{"compound": "beta-GaSe", "system": "Bi(Se) center, 6.25% Bi doping, -0.8% biaxial strain in the (0001) plane", "method": "PBE+D3(BJ)", "lattice constant a [Å]": 3.737, "lattice constant c [Å]": 16.45, "mean distance from the doped site to its 3 nearest neighbours [Å]": 2.753, "change in volume per atom [%]": 2.344}
{"compound": "monoclinic PdAuSn8", "space_group": "C2, #5", "system": "Sb(Sn) center (site 2 of 2), 1 out of 24", "method": "DFT-PBEsol", "lattice constant a [Å]": 6.525, "lattice constant b [Å]": 11.49, "lattice constant c [Å]": 6.462, "mean distance from the doped site to its 4 nearest neighbours [Å]": 2.931, "change in volume per atom [%]": 0.034}
{"compound": "cubic Ag2Cu3Se4", "space_group": "P-43m, #215", "method": "DFT-PBEsol", "lattice constant a [Å]": 5.740}
{"compound": "monoclinic TaNb2N3", "space_group": "Cm, #8", "method": "DFT-PBE", "lattice constant a [Å]": 10.72, "lattice constant b [Å]": 2.914, "lattice constant c [Å]": 8.735}
{"compound": "Tc", "space_group": "Fm-3m", "system": "Mo substituting for Tc, 1 in 27", "method": "DFT-PBE", "lattice constant a [Å]": 3.873, "mean distance from the doped site to its 12 nearest neighbours [Å]": 2.764, "change in volume per atom [%]": 0.397}
{"compound": "orthorhombic ordered Cd0.2Hg0.8Te", "space_group": "F222, #22", "system": "Cu(Hg) center (site 1 of 2), 1 out of 12", "method": "DFT-r2SCAN", "lattice constant a [Å]": 6.495, "lattice constant b [Å]": 6.543, "lattice constant c [Å]": 32.51, "mean distance from the doped site to its 4 nearest neighbours [Å]": 2.581, "change in volume per atom [%]": -2.592}
{"compound": "frohbergite (FeTe2)", "system": "S(Te) center, 1 out of 16", "method": "DFT-PBE", "lattice constant a [Å]": 5.219, "lattice constant b [Å]": 6.213, "lattice constant c [Å]": 3.862, "mean distance from the doped site to its 3 nearest neighbours [Å]": 2.410, "change in volume per atom [%]": -2.139}
{"compound": "W3TaS7Se", "space_group": "P3m1", "system": "P substituting for S (site 5 of 7), 14.3% P", "method": "PBE+D3(BJ)", "lattice constant a [Å]": 3.187, "lattice constant c [Å]": 24.40, "mean distance from the doped site to its 3 nearest neighbours [Å]": 2.521, "change in volume per atom [%]": -0.603}
{"compound": "orthorhombic CdZnSSe", "space_group": "Pmm2, #25", "system": "Al(Zn) center, 1-in-8 doping, with +0.75% equibiaxial strain parallel to (100), a {100} plane of the underlying tetragonal lattice", "method": "DFT-PBEsol", "lattice constant a [Å]": 3.998, "lattice constant b [Å]": 4.085, "lattice constant c [Å]": 5.830, "mean distance from the doped site to its 4 nearest neighbours [Å]": 2.368, "change in volume per atom [%]": 0.747}
{"compound": "monoclinic ordered Sn0.2Si0.3Ge0.5", "space_group": "C2, #5", "system": "Ga(Si) center (site 1 of 2), 1 out of 9", "method": "DFT-PBEsol", "lattice constant a [Å]": 12.91, "lattice constant b [Å]": 5.745, "lattice constant c [Å]": 9.128, "mean distance from the doped site to its 4 nearest neighbours [Å]": 2.443, "change in volume per atom [%]": 0.553}
{"compound": "α-WO3", "space_group": "P4/nmm, #129", "system": "Nb(W) center, Nb doping level: 12.5%", "method": "DFT-r2SCAN", "lattice constant a [Å]": 5.352, "mean distance from the doped site to its 6 nearest neighbours [Å]": 1.984, "change in volume per atom [%]": 1.178}
{"compound": "tetragonal ordered Sn0.5Ge0.5O", "space_group": "P4/nmm, #129", "method": "rev-vdW-DF2", "lattice constant a [Å]": 3.730, "lattice constant c [Å]": 9.223}
{"compound": "orthorhombic ordered W0.5Mo0.5Si2", "space_group": "Cmme, #67", "method": "DFT-PBEsol", "lattice constant a [Å]": 4.522, "lattice constant b [Å]": 7.820, "lattice constant c [Å]": 9.050}
{"compound": "ZrPtSe2Te2", "system": "free-standing 2D crystal", "method": "DFT-PBE", "lattice constant a [Å]": 3.878, "lattice constant b [Å]": 6.457, "height between the outermost atoms [Å]": 3.480}
{"compound": "Ge2BiSbTe5", "space_group": "Cm", "method": "DFT-r2SCAN", "lattice constant a [Å]": 13.89, "lattice constant b [Å]": 6.131, "lattice constant c [Å]": 9.782, "density [g/cm³]": 6.241, "mean distance to the nearest neighbour [Å]": 2.812, "β of the conventional cell [°]": 134.6}
{"compound": "rhombohedral Ta2NbC2", "space_group": "R-3m, #166", "system": "vanadium dopant on a tantalum site, 1 out of 14", "method": "DFT-PBE", "lattice constant a [Å]": 3.146, "lattice constant c [Å]": 22.40, "mean distance from the doped site to its 3 nearest neighbours [Å]": 2.073, "change in volume per atom [%]": -0.811}